{"compound": "Y2FeB10", "space_group": "Pbam", "method": "DFT (r2SCAN)", "stiffness coefficient c11 [GPa]": 356, "stiffness coefficient c12 [GPa]": 157, "stiffness coefficient c13 [GPa]": 41.4, "stiffness coefficient c22 [GPa]": 371, "stiffness coefficient c23 [GPa]": 41.6, "stiffness coefficient c33 [GPa]": 482}
{"compound": "monoclinic Ti3Nb4Mo2", "space_group": "C2/m, #12", "method": "DFT (r2SCAN)", "stiffness coefficient c11 [GPa]": 199, "stiffness coefficient c12 [GPa]": 137, "stiffness coefficient c13 [GPa]": 132, "stiffness coefficient c22 [GPa]": 252, "stiffness coefficient c23 [GPa]": 127, "stiffness coefficient c33 [GPa]": 233}
{"compound": "monoclinic lithium metaphosphate", "space_group": "P2_1/c, #14", "method": "DFT (r2SCAN)", "stiffness coefficient c44 [GPa]": 7.3, "stiffness coefficient c55 [GPa]": 31.5, "stiffness coefficient c66 [GPa]": 13.7, "stiffness coefficient c15 [GPa]": -5.2, "stiffness coefficient c25 [GPa]": -1.2, "stiffness coefficient c35 [GPa]": -0.7}
{"compound": "TiAgZn2", "space_group": "P4/mmm", "method": "DFT (r2SCAN)", "stiffness coefficient c11 [GPa]": 184, "stiffness coefficient c12 [GPa]": 59.3, "stiffness coefficient c13 [GPa]": 94.7, "stiffness coefficient c33 [GPa]": 140, "stiffness coefficient c44 [GPa]": 77.5, "stiffness coefficient c66 [GPa]": 30.7}